We ran ωB97X on Ag2CuPO4 in P1 (-1.6% uniaxial strain along [001]) and found that its calculated minimum direct energy gap is 7.154 eV.